gas-phase reaction Ti2I8 → 2 TiI4; ωB97M-V//PBE0-D3(BJ) (remark: not checked against measurements); dissociation enthalpy at 298 K 19.7 kJ/mol